Relaxed structures from a DFT study of CH2OH adsorbed on Ru(10-15) precovered with 8.9 CO per nm²

They can include metastable forms and reference structures, such as a clean host or a free molecule. Learned potentials proposed many of the starting structures, and made any amorphous part.

A slab (C13H3O13Ru80), relaxed in rev-vdW-DF2 with the first 40 atoms held:
109
Lattice="12.5651 0 0 -1.1695 10.7792 0 0 0 22.5" pbc="T T F"
Ru 6.883 0.747 6
Ru 6.591 3.442 6
Ru 6.299 6.136 6
Ru 6.006 8.831 6
Ru 0.308 0.034 6.134
Ru 0.016 2.728 6.134
Ru -0.276 5.423 6.134
Ru -0.569 8.118 6.134
Ru 4.544 1.856 6.804
Ru 4.252 4.551 6.804
Ru 3.96 7.246 6.804
Ru 3.667 9.941 6.804
Ru 10.535 1.143 6.937
Ru 10.242 3.838 6.937
Ru 9.95 6.533 6.937
Ru 9.657 9.227 6.937
Ru 2.498 0.271 7.607
Ru 2.205 2.966 7.607
Ru 1.913 5.661 7.607
Ru 1.621 8.355 7.607
Ru 8.196 2.252 7.741
Ru 7.903 4.947 7.741
Ru 7.611 7.642 7.741
Ru 7.318 10.337 7.741
Ru 0.159 1.381 8.411
Ru -0.134 4.075 8.411
Ru -0.426 6.77 8.411
Ru -0.718 9.465 8.411
Ru 6.149 0.667 8.544
Ru 5.857 3.362 8.544
Ru 5.564 6.057 8.544
Ru 5.272 8.752 8.544
Ru 10.385 2.49 9.214
Ru 10.092 5.185 9.214
Ru 9.8 7.88 9.214
Ru 9.508 10.574 9.214
Ru 3.81 1.777 9.348
Ru 3.518 4.471 9.348
Ru 3.225 7.166 9.348
Ru 2.933 9.861 9.348
Ru 8.338 0.901 9.995
Ru 8.031 3.593 10.006
Ru 7.737 6.29 9.991
Ru 7.45 8.991 9.995
Ru 1.759 0.187 10.127
Ru 1.474 2.893 10.135
Ru 1.173 5.579 10.138
Ru 0.894 8.275 10.136
Ru 5.993 2.018 10.775
Ru 5.73 4.714 10.793
Ru 5.428 7.394 10.781
Ru 5.111 10.09 10.771
Ru 11.967 1.315 10.939
Ru 11.68 4.006 10.92
Ru 11.385 6.702 10.922
Ru 11.082 9.374 10.935
Ru 3.932 0.429 11.575
Ru 3.637 3.102 11.64
Ru 3.312 5.815 11.578
Ru 3.042 8.51 11.633
Ru 9.602 2.4 11.717
Ru 9.35 5.066 11.681
Ru 9.033 7.837 11.711
Ru 8.742 10.478 11.701
Ru 1.287 4.237 12.344
Ru 1.631 1.541 12.427
Ru 0.983 6.9 12.357
Ru 0.676 9.623 12.35
Ru 7.288 3.483 12.498
Ru 6.713 8.915 12.459
Ru 7.578 0.794 12.552
Ru 7.068 6.211 12.779
Ru 11.779 2.6 13.202
Ru 11.586 5.315 13.209
C 9.082 6.44 13.196
Ru 11.353 8.051 13.187
Ru 10.907 10.717 13.222
Ru 4.907 4.574 13.33
Ru 4.631 7.344 13.317
Ru 4.381 9.97 13.35
Ru 5.261 1.942 13.353
C 9.887 3.161 13.658
O 9.915 6.45 14.178
C 2.003 1.876 14.27
C 8.112 0.604 14.374
H 1.315 7.231 14.419
O 9.089 3.43 14.512
C 0.479 7.988 14.533
O 1.074 9.314 14.505
C 3.918 5.851 14.567
H 2.052 9.258 14.641
C 10.267 9.414 14.561
C 6.921 6.18 14.666
C 4.963 0.497 14.801
C 11.661 1.302 14.772
C -0.161 4.736 14.846
C 5.373 3.343 14.897
C 4.815 8.673 14.883
O 2.183 2.078 15.393
O 8.421 0.487 15.478
O 3.237 5.841 15.529
H 0.053 7.777 15.529
O 9.673 9.112 15.52
O 7.007 6.183 15.816
O 4.567 0.461 15.908
O 11.482 1.324 15.928
O 0.31 4.537 15.884
O 5.585 3.364 16.048
O 5.041 8.652 16.035

A slab (C13H3O13Ru80), relaxed in rev-vdW-DF2 with the first 40 atoms held:
109
Lattice="12.5651 0 0 -1.1695 10.7792 0 0 0 22.5" pbc="T T F"
Ru 6.883 0.747 6
Ru 6.591 3.442 6
Ru 6.299 6.136 6
Ru 6.006 8.831 6
Ru 0.308 0.034 6.134
Ru 0.016 2.728 6.134
Ru -0.276 5.423 6.134
Ru -0.569 8.118 6.134
Ru 4.544 1.856 6.804
Ru 4.252 4.551 6.804
Ru 3.96 7.246 6.804
Ru 3.667 9.941 6.804
Ru 10.535 1.143 6.937
Ru 10.242 3.838 6.937
Ru 9.95 6.533 6.937
Ru 9.657 9.227 6.937
Ru 2.498 0.271 7.607
Ru 2.205 2.966 7.607
Ru 1.913 5.661 7.607
Ru 1.621 8.355 7.607
Ru 8.196 2.252 7.741
Ru 7.903 4.947 7.741
Ru 7.611 7.642 7.741
Ru 7.318 10.337 7.741
Ru 0.159 1.381 8.411
Ru -0.134 4.075 8.411
Ru -0.426 6.77 8.411
Ru -0.718 9.465 8.411
Ru 6.149 0.667 8.544
Ru 5.857 3.362 8.544
Ru 5.564 6.057 8.544
Ru 5.272 8.752 8.544
Ru 10.385 2.49 9.214
Ru 10.092 5.185 9.214
Ru 9.8 7.88 9.214
Ru 9.508 10.574 9.214
Ru 3.81 1.777 9.348
Ru 3.518 4.471 9.348
Ru 3.225 7.166 9.348
Ru 2.933 9.861 9.348
Ru 8.336 0.897 9.984
Ru 8.03 3.598 9.99
Ru 7.752 6.299 9.988
Ru 7.465 8.993 10.006
Ru 1.757 0.185 10.11
Ru 1.476 2.879 10.126
Ru 1.168 5.591 10.123
Ru 0.887 8.27 10.134
Ru 5.995 2.017 10.786
Ru 5.7 4.704 10.787
Ru 5.408 7.41 10.764
Ru 5.118 10.089 10.766
Ru 11.975 1.31 10.913
Ru 11.7 3.987 10.893
Ru 11.412 6.685 10.928
Ru 11.096 9.389 10.934
Ru 3.922 0.428 11.575
Ru 3.641 3.123 11.649
Ru 3.333 5.807 11.578
Ru 3.045 8.502 11.631
Ru 9.643 2.391 11.665
Ru 9.351 5.111 11.673
Ru 9.054 7.795 11.707
Ru 8.773 10.493 11.73
Ru 0.989 6.916 12.345
Ru 1.578 1.503 12.422
Ru 1.28 4.247 12.431
Ru 0.697 9.588 12.441
Ru 7.611 0.803 12.53
Ru 7.331 3.529 12.506
Ru 7.026 6.238 12.539
Ru 6.721 8.913 12.457
Ru 11.225 8.023 13.118
Ru 11.707 2.635 13.213
Ru 11.463 5.327 13.19
Ru 10.938 10.67 13.16
Ru 5.284 1.962 13.336
Ru 4.998 4.606 13.337
Ru 4.681 7.356 13.318
Ru 4.41 9.989 13.316
C 9.873 3.792 13.365
O 8.884 3.712 14.148
C 7.762 6.588 14.237
C 1.189 9.174 14.237
C 8.24 0.798 14.322
C 1.961 1.495 14.289
C 1.534 4.483 14.309
C 5.174 0.556 14.822
C 5.746 3.351 14.798
C 4.569 5.967 14.824
C 5.166 8.735 14.771
C 11.588 2.2 15.046
C 11.372 5.72 15.041
O 10.537 8.493 15.089
C 10.401 9.933 15.053
O 8.205 6.835 15.286
H 9.694 8.043 15.339
O 1.431 8.946 15.346
O 8.584 0.785 15.424
O 2.147 1.471 15.429
O 1.709 4.588 15.446
H 9.39 10.227 15.364
H 11.166 10.347 15.734
O 6.179 3.397 15.887
O 5.631 8.787 15.85
O 4.913 0.506 15.964
O 4.304 5.94 15.965
O 11.471 2.028 16.184
O 11.286 5.877 16.183

A slab (C13H3O13Ru80), relaxed in rev-vdW-DF2 with the first 40 atoms held:
109
Lattice="12.5651 0 0 -1.1695 10.7792 0 0 0 22.5" pbc="T T F"
Ru 6.883 0.747 6
Ru 6.591 3.442 6
Ru 6.299 6.136 6
Ru 6.006 8.831 6
Ru 0.308 0.034 6.134
Ru 0.016 2.728 6.134
Ru -0.276 5.423 6.134
Ru -0.569 8.118 6.134
Ru 4.544 1.856 6.804
Ru 4.252 4.551 6.804
Ru 3.96 7.246 6.804
Ru 3.667 9.941 6.804
Ru 10.535 1.143 6.937
Ru 10.242 3.838 6.937
Ru 9.95 6.533 6.937
Ru 9.657 9.227 6.937
Ru 2.498 0.271 7.607
Ru 2.205 2.966 7.607
Ru 1.913 5.661 7.607
Ru 1.621 8.355 7.607
Ru 8.196 2.252 7.741
Ru 7.903 4.947 7.741
Ru 7.611 7.642 7.741
Ru 7.318 10.337 7.741
Ru 0.159 1.381 8.411
Ru -0.134 4.075 8.411
Ru -0.426 6.77 8.411
Ru -0.718 9.465 8.411
Ru 6.149 0.667 8.544
Ru 5.857 3.362 8.544
Ru 5.564 6.057 8.544
Ru 5.272 8.752 8.544
Ru 10.385 2.49 9.214
Ru 10.092 5.185 9.214
Ru 9.8 7.88 9.214
Ru 9.508 10.574 9.214
Ru 3.81 1.777 9.348
Ru 3.518 4.471 9.348
Ru 3.225 7.166 9.348
Ru 2.933 9.861 9.348
Ru 8.343 0.906 9.993
Ru 8.038 3.598 9.998
Ru 7.76 6.295 9.995
Ru 7.458 8.988 10.002
Ru 1.761 0.188 10.128
Ru 1.47 2.889 10.113
Ru 1.17 5.584 10.118
Ru 0.886 8.278 10.138
Ru 5.997 2.025 10.768
Ru 5.709 4.7 10.765
Ru 5.413 7.412 10.768
Ru 5.127 10.089 10.762
Ru 11.967 1.3 10.925
Ru 11.66 3.987 10.898
Ru 11.387 6.694 10.936
Ru 11.076 9.379 10.917
Ru 3.929 0.432 11.573
Ru 3.639 3.126 11.64
Ru 3.333 5.817 11.569
Ru 3.04 8.516 11.632
Ru 9.628 2.414 11.696
Ru 9.338 5.103 11.688
Ru 9.031 7.798 11.694
Ru 8.75 10.486 11.691
Ru 1.053 6.923 12.308
Ru 1.627 1.549 12.405
Ru 1.266 4.256 12.439
Ru 0.688 9.624 12.354
Ru 7.617 0.831 12.541
Ru 7.303 3.524 12.464
Ru 7.021 6.214 12.544
Ru 6.721 8.909 12.463
Ru 11.799 2.649 13.193
Ru 11.483 5.366 13.191
Ru 10.897 10.761 13.184
Ru 5.286 1.963 13.328
Ru 4.983 4.599 13.32
Ru 4.663 7.356 13.319
Ru 11.369 8.053 13.276
Ru 4.418 9.995 13.316
C 2.048 1.684 14.266
C 10.527 3.838 14.296
C 1.358 4.658 14.303
C 9.963 9.266 14.272
C 8.167 0.882 14.367
C 7.541 6.273 14.38
H 2.052 9.085 14.498
O 1.147 9.481 14.472
C 11.597 1.22 14.734
C 10.979 6.554 14.747
C 5.133 0.534 14.812
C 5.658 3.353 14.819
C 4.472 5.954 14.797
C 5.115 8.729 14.793
C 0.155 8.514 14.924
O 9.713 3.764 15.138
O 9.163 9.139 15.12
H 0.673 7.617 15.289
O 2.238 1.769 15.4
O 1.452 4.871 15.438
O 8.448 0.905 15.482
O 7.802 6.305 15.5
H -0.411 8.985 15.737
O 4.832 0.495 15.945
O 11.417 1.245 15.89
O 6.044 3.392 15.925
O 4.143 5.915 15.922
O 10.732 6.548 15.89
O 5.531 8.766 15.89

A slab (C13H3O13Ru80), relaxed in rev-vdW-DF2 with the first 40 atoms held:
109
Lattice="12.5651 0 0 -1.1695 10.7792 0 0 0 22.5" pbc="T T F"
Ru 6.883 0.747 6
Ru 6.591 3.442 6
Ru 6.299 6.136 6
Ru 6.006 8.831 6
Ru 0.308 0.034 6.134
Ru 0.016 2.728 6.134
Ru -0.276 5.423 6.134
Ru -0.569 8.118 6.134
Ru 4.544 1.856 6.804
Ru 4.252 4.551 6.804
Ru 3.96 7.246 6.804
Ru 3.667 9.941 6.804
Ru 10.535 1.143 6.937
Ru 10.242 3.838 6.937
Ru 9.95 6.533 6.937
Ru 9.657 9.227 6.937
Ru 2.498 0.271 7.607
Ru 2.205 2.966 7.607
Ru 1.913 5.661 7.607
Ru 1.621 8.355 7.607
Ru 8.196 2.252 7.741
Ru 7.903 4.947 7.741
Ru 7.611 7.642 7.741
Ru 7.318 10.337 7.741
Ru 0.159 1.381 8.411
Ru -0.134 4.075 8.411
Ru -0.426 6.77 8.411
Ru -0.718 9.465 8.411
Ru 6.149 0.667 8.544
Ru 5.857 3.362 8.544
Ru 5.564 6.057 8.544
Ru 5.272 8.752 8.544
Ru 10.385 2.49 9.214
Ru 10.092 5.185 9.214
Ru 9.8 7.88 9.214
Ru 9.508 10.574 9.214
Ru 3.81 1.777 9.348
Ru 3.518 4.471 9.348
Ru 3.225 7.166 9.348
Ru 2.933 9.861 9.348
Ru 8.346 0.901 9.99
Ru 8.041 3.597 9.996
Ru 7.762 6.295 9.99
Ru 7.461 8.989 9.999
Ru 1.757 0.197 10.117
Ru 1.474 2.877 10.121
Ru 1.171 5.589 10.127
Ru 0.889 8.284 10.116
Ru 5.997 2.019 10.765
Ru 5.695 4.7 10.782
Ru 5.416 7.409 10.773
Ru 5.115 10.093 10.782
Ru 11.981 1.306 10.914
Ru 11.677 3.994 10.901
Ru 11.4 6.685 10.938
Ru 11.091 9.381 10.936
Ru 3.905 0.424 11.583
Ru 3.639 3.131 11.648
Ru 3.354 5.8 11.565
Ru 9.627 2.401 11.679
Ru 9.335 5.089 11.679
Ru 9.06 7.798 11.698
Ru 3.045 8.508 11.68
Ru 8.772 10.493 11.714
Ru 1.602 1.531 12.328
Ru 1.292 4.205 12.418
Ru 0.952 6.954 12.355
Ru 0.66 9.664 12.422
Ru 7.63 0.826 12.537
Ru 7.295 3.522 12.463
Ru 7.083 6.192 12.544
Ru 6.752 8.931 12.465
Ru 11.204 8.052 13.132
Ru 11.802 2.629 13.197
Ru 11.506 5.325 13.201
Ru 10.93 10.695 13.169
Ru 5.266 1.947 13.327
Ru 5.045 4.59 13.342
Ru 4.467 10.01 13.335
Ru 4.772 7.324 13.368
C 2.838 7.495 13.583
C 10.396 3.838 14.149
C 7.842 6.447 14.238
C 8.292 0.944 14.311
C 1.792 4.141 14.258
O 1.898 7.255 14.331
C 0.941 9.975 14.287
C 5.543 8.841 14.635
C 5.226 0.577 14.838
C 5.82 3.305 14.77
C 12.198 1.954 14.924
C 4.804 6.008 14.908
O 9.589 3.768 15.006
C 11.82 5.983 14.957
O 10.387 8.471 15.029
C 10.253 9.91 15.024
H 9.215 10.191 15.24
O 8.284 6.654 15.298
H 9.554 7.993 15.26
O 8.647 0.991 15.409
O 2.078 4.109 15.376
O 1.082 10.137 15.423
O 6.149 8.9 15.647
O 6.295 3.354 15.844
H 10.942 10.29 15.79
O 5.002 0.496 15.987
O -0.13 1.79 16.049
O 4.647 5.912 16.062
O -0.537 6.249 16.062

A slab (C13H3O13Ru80), relaxed in rev-vdW-DF2 with the first 40 atoms held:
109
Lattice="12.5651 0 0 -1.1695 10.7792 0 0 0 22.5" pbc="T T F"
Ru 6.883 0.747 6
Ru 6.591 3.442 6
Ru 6.299 6.136 6
Ru 6.006 8.831 6
Ru 0.308 0.034 6.134
Ru 0.016 2.728 6.134
Ru -0.276 5.423 6.134
Ru -0.569 8.118 6.134
Ru 4.544 1.856 6.804
Ru 4.252 4.551 6.804
Ru 3.96 7.246 6.804
Ru 3.667 9.941 6.804
Ru 10.535 1.143 6.937
Ru 10.242 3.838 6.937
Ru 9.95 6.533 6.937
Ru 9.657 9.227 6.937
Ru 2.498 0.271 7.607
Ru 2.205 2.966 7.607
Ru 1.913 5.661 7.607
Ru 1.621 8.355 7.607
Ru 8.196 2.252 7.741
Ru 7.903 4.947 7.741
Ru 7.611 7.642 7.741
Ru 7.318 10.337 7.741
Ru 0.159 1.381 8.411
Ru -0.134 4.075 8.411
Ru -0.426 6.77 8.411
Ru -0.718 9.465 8.411
Ru 6.149 0.667 8.544
Ru 5.857 3.362 8.544
Ru 5.564 6.057 8.544
Ru 5.272 8.752 8.544
Ru 10.385 2.49 9.214
Ru 10.092 5.185 9.214
Ru 9.8 7.88 9.214
Ru 9.508 10.574 9.214
Ru 3.81 1.777 9.348
Ru 3.518 4.471 9.348
Ru 3.225 7.166 9.348
Ru 2.933 9.861 9.348
Ru 8.328 0.903 9.992
Ru 8.029 3.597 9.989
Ru 7.738 6.293 9.987
Ru 7.446 8.982 10.007
Ru 1.761 0.179 10.12
Ru 1.473 2.887 10.133
Ru 1.171 5.584 10.144
Ru 0.891 8.281 10.131
Ru 5.991 2.025 10.785
Ru 5.695 4.693 10.78
Ru 5.413 7.411 10.767
Ru 5.123 10.092 10.768
Ru 11.702 3.993 10.894
Ru 11.388 6.696 10.94
Ru 11.094 9.385 10.944
Ru 11.981 1.301 10.964
Ru 3.922 0.43 11.586
Ru 3.635 3.129 11.64
Ru 3.314 5.797 11.586
Ru 3.04 8.52 11.638
Ru 9.634 2.41 11.668
Ru 9.332 5.106 11.66
Ru 9.054 7.754 11.717
Ru 8.762 10.526 11.703
Ru 1.001 6.939 12.319
Ru 1.593 1.508 12.418
Ru 1.329 4.25 12.389
Ru 0.7 9.608 12.356
Ru 7.57 0.835 12.528
Ru 7.331 3.522 12.513
Ru 6.964 6.196 12.529
Ru 6.769 8.91 12.579
Ru 11.465 5.351 13.231
Ru 11.37 8.052 13.213
C 8.73 9.12 13.218
Ru 10.954 10.736 13.172
Ru 11.76 2.648 13.257
Ru 4.932 4.592 13.344
Ru 4.648 7.363 13.3
Ru 4.41 9.984 13.323
Ru 5.265 1.956 13.356
C 9.897 3.783 13.377
O 8.898 3.701 14.144
O 9.552 9.279 14.191
C 2.036 1.656 14.272
C 0.288 4.252 14.306
C 8.106 0.849 14.365
C 7.368 6.26 14.399
O 1.045 9.476 14.52
H 1.929 9.062 14.639
C 4.113 5.876 14.677
C 5.069 0.525 14.813
C 11.527 1.601 14.844
C 10.878 6.266 14.809
C 5.105 8.719 14.797
C 5.512 3.352 14.873
C -0.015 8.554 14.924
O 2.229 1.734 15.405
O 0.819 4.303 15.367
H 0.438 7.681 15.415
O 8.409 0.844 15.475
O 7.594 6.308 15.526
H -0.667 9.093 15.629
O 3.538 5.927 15.7
O 4.755 0.443 15.941
O 11.396 1.193 15.925
O 10.515 6.495 15.89
O 5.475 8.72 15.912
O 5.823 3.394 16.003

A slab (C12O12Ru80), relaxed in rev-vdW-DF2 with the first 40 atoms held:
104
Lattice="12.5651 0 0 -1.1695 10.7792 0 0 0 22.5" pbc="T T F"
Ru 6.883 0.747 6
Ru 6.591 3.442 6
Ru 6.299 6.136 6
Ru 6.006 8.831 6
Ru 0.308 0.034 6.134
Ru 0.016 2.728 6.134
Ru -0.276 5.423 6.134
Ru -0.569 8.118 6.134
Ru 4.544 1.856 6.804
Ru 4.252 4.551 6.804
Ru 3.96 7.246 6.804
Ru 3.667 9.941 6.804
Ru 10.535 1.143 6.937
Ru 10.242 3.838 6.937
Ru 9.95 6.533 6.937
Ru 9.657 9.227 6.937
Ru 2.498 0.271 7.607
Ru 2.205 2.966 7.607
Ru 1.913 5.661 7.607
Ru 1.621 8.355 7.607
Ru 8.196 2.252 7.741
Ru 7.903 4.947 7.741
Ru 7.611 7.642 7.741
Ru 7.318 10.337 7.741
Ru 0.159 1.381 8.411
Ru -0.134 4.075 8.411
Ru -0.426 6.77 8.411
Ru -0.718 9.465 8.411
Ru 6.149 0.667 8.544
Ru 5.857 3.362 8.544
Ru 5.564 6.057 8.544
Ru 5.272 8.752 8.544
Ru 10.385 2.49 9.214
Ru 10.092 5.185 9.214
Ru 9.8 7.88 9.214
Ru 9.508 10.574 9.214
Ru 3.81 1.777 9.348
Ru 3.518 4.471 9.348
Ru 3.225 7.166 9.348
Ru 2.933 9.861 9.348
Ru 8.326 0.903 9.994
Ru 8.031 3.598 9.991
Ru 7.738 6.293 9.992
Ru 7.444 8.985 10.009
Ru 1.753 0.176 10.104
Ru 1.472 2.889 10.136
Ru 1.165 5.583 10.139
Ru 0.889 8.283 10.136
Ru 5.988 2.023 10.787
Ru 5.692 4.693 10.78
Ru 5.41 7.411 10.769
Ru 5.121 10.092 10.772
Ru 11.706 3.991 10.896
Ru 11.107 9.392 10.937
Ru 11.982 1.298 10.961
Ru 11.398 6.697 10.958
Ru 3.909 0.428 11.584
Ru 3.634 3.122 11.637
Ru 3.311 5.797 11.585
Ru 3.034 8.51 11.636
Ru 9.634 2.407 11.667
Ru 9.34 5.104 11.669
Ru 9.055 7.754 11.711
Ru 8.761 10.529 11.71
Ru 0.992 6.97 12.343
Ru 0.693 9.599 12.338
Ru 1.603 1.49 12.441
Ru 1.337 4.244 12.389
Ru 7.563 0.83 12.529
Ru 7.327 3.519 12.513
Ru 6.967 6.197 12.53
Ru 6.761 8.907 12.581
Ru 11.493 5.363 13.243
Ru 11.318 8.058 13.161
C 8.716 9.12 13.212
Ru 10.992 10.693 13.165
Ru 11.756 2.643 13.264
Ru 4.933 4.59 13.34
Ru 4.652 7.357 13.3
Ru 4.378 9.978 13.321
Ru 5.26 1.954 13.353
C 9.897 3.791 13.38
O 8.903 3.697 14.149
O 9.577 9.225 14.167
C 2 1.489 14.307
C 0.3 4.195 14.303
C 8.102 0.844 14.366
C 7.45 6.274 14.38
C 4.161 5.866 14.703
C 5.095 0.532 14.827
C 11.053 6.367 14.822
C 5.107 8.727 14.792
C 11.499 1.628 14.86
C 5.554 3.354 14.859
O 0.86 4.244 15.348
O 2.17 1.497 15.448
O 8.4 0.837 15.477
O 7.733 6.332 15.494
O 3.62 5.918 15.741
O 11.348 1.207 15.931
O 10.813 6.712 15.906
O 5.485 8.726 15.903
O 4.821 0.468 15.964
O 5.894 3.4 15.979
